{"compound": "O-precovered Ru(0001) (0.25 ML, hcp sites, 2×2)", "system": "surface Ru atom (bonded to 9 Ru, and to C of the adsorbate; 1.1 Å below the adsorbate-free surface's top heavy atom) beside reacted W(CO)6 (split into C5O5W (on Ru) and CO (on Ru)), 0.99 nm⁻² coverage", "method": "PBEsol ΔSCF on r2SCAN+rVV10 geometries", "remark": "its lab check passed, but had no case like this; other products may be lower", "ruthenium 3d5/2 electron binding energy below the Fermi level after calibration against a single experimental peak [eV]": 279.80, "Ru 3d5/2 binding energy shift relative to the substrate peak [eV]": -0.19}